We ran r2SCAN meta-GGA on Ag3AuSr [Cmcm] and found that its Fermi-level DOS including spin-orbit effects is 0.39 per eV per atom.
We ran r2SCAN meta-GGA on VWCoIr [Pmmm] and found that its imaginary dielectric function ε2 (interband only) at 3 eV is 24 and its imaginary dielectric function ε2 (interband only) at 5 eV is 12.
When Ba4LiO12U3 [Im-3m] is calculated with HSE06 hybrid DFT, the highest U on-site moment magnitude within atom-centered spheres is 0.83 Bohr magnetons.
We ran r2SCAN meta-GGA on F6FrRe [R-3m] and found that its depth of the opposite-spin VBM below the overall VBM is 3.62 eV and its opposite-spin CBM relative to the overall CBM is 0.82 eV.
We ran r2SCAN+rVV10 on C24H24CoN6O4 [P-1] and found that its number of electrons in occupied 2p states per C atom is 2.6, its mean energy of the filled carbon 2p states measured from the valence band edge is -6.00 eV, its number of electrons in occupied 2p states per O atom is 4.7 and its mean energy of the filled oxygen 2p states measured from the valence band edge is -4.38 eV.
When Mg2Pt3RhSi4 [P-4m2] is calculated with r2SCAN meta-GGA, the unscreened free-carrier plasma energy ħω_p is 4.71 eV, the minimum principal-axis bare plasma energy ħω_p,min is 3.55 eV, the lowest plasmon energy ħω_pl is 19.12 eV, the localized surface plasmon resonance quality factor −ε1/ε2 at 633 nm is 0.27, the solar absorptance αs (opaque) is 38 % and the light transmittance τv of a 10 nm layer is 26 %.
We ran r2SCAN meta-GGA on BCaNiRh2 [P4/mmm] and found that its magnetic moment per atom is 0.14 Bohr magnetons per atom.
We ran r2SCAN meta-GGA on Ti6InSb [Amm2] and found that its largest on-site spin moment (sphere-integrated) is 0.94 Bohr magnetons.
When NpO6Pa2 [P-3m1] is calculated with r2SCAN meta-GGA, the spontaneous magnetization is 0.094 T and the Fermi-level spin polarization is 99 %.
When ZnBr2·2H2O [Immm] is calculated with r2SCAN+rVV10, the energy separation ΔE to the next valence band is 0.00 eV.
We ran r2SCAN meta-GGA on Ca2Ge4Ir3Ru [P-4m2] and found that its average Ca Bader charge is 1.45 e, its average Ru Bader charge is -0.47 e, its average Ir Bader charge is -1.20 e and its average Ge Bader charge is 0.29 e.
We ran r2SCAN meta-GGA on Ag2F4Pd [I4/mmm] and found that its mean Bader atomic volume of silver is 17.5 Å^3, its mean Bader atomic volume of palladium is 18.7 Å^3 and its mean Bader atomic volume of fluorine is 12.7 Å^3.
We ran r2SCAN meta-GGA on Cu2InSc2 [P42/mnm] and found that its real part of the dielectric function at 633 nm is -2.2 and its imaginary dielectric function ε2(633 nm) is 18.
We ran r2SCAN meta-GGA on CoPSe [P21/c] and found that its volume is 14.9 Å³/atom.
When ErH3 [Fm-3m] is calculated with r2SCAN meta-GGA, the B0 is 107 GPa. When it is measured, the bulk modulus is 81 GPa (fcc metal sublattice, high-pressure phase, extrapolated to zero pressure, pressure derivative fixed at 4, equation of state fit).
When CuYZn [C2/m] is calculated with r2SCAN meta-GGA, the volume is 18.5 Å³/atom.
We ran r2SCAN meta-GGA on HgK [P-1] and found that its stiffness coefficient c11 is 18.9 GPa, its stiffness coefficient c12 is 6.0 GPa, its stiffness coefficient c13 is 7.7 GPa, its stiffness coefficient c22 is 18.2 GPa, its stiffness coefficient c23 is 8.6 GPa and its stiffness coefficient c33 is 21.9 GPa.
When Sc5BSe4 [I4/m] is calculated with r2SCAN meta-GGA, the DOS at EF is 0.38 per eV per atom.
When CePuS4Th2 [P2/m] is calculated with r2SCAN meta-GGA, the Fermi-level DOS including spin-orbit effects is 0.85 per eV per atom.
When Cu3Pt2Zn [Cmmm] is calculated with r2SCAN meta-GGA, the Fermi-level DOS including spin-orbit effects is 0.32 per eV per atom and the atomisation energy per atom including spin-orbit effects is 4.17 eV atom⁻¹.
We ran r2SCAN+U on Bi2CoNiO6 [P21/c] and found that its absolute local spin moment on Ni including SOC is 1.63 Bohr magnetons and its total spin magnetic moment with spin-orbit coupling is 1.39 μB per formula unit.
We ran r2SCAN+U on NiO4VZn [C2221] and found that its B0 is 185 GPa.
When KRb3Se6U2 [C2/m] is calculated with r2SCAN+rVV10, the average Rb Bader charge is 0.79 e, the average K Bader charge is 0.79 e, the average U Bader charge is 1.99 e and the average Se Bader charge is -1.19 e.
When LiPb2S5U [Cmc21] is calculated with r2SCAN+rVV10 shifted to the HSE06 gap, the long-wavelength refractive index is 2.84, the optical permittivity ε_opt is 8.06, the n(589 nm) is 3.22, the birefringence Δn at long wavelengths is 0.277, the optical birefringence at 589 nm is 0.400 and the optical absorption edge at 1 μm⁻¹ (direct transitions only) is 2.08 eV.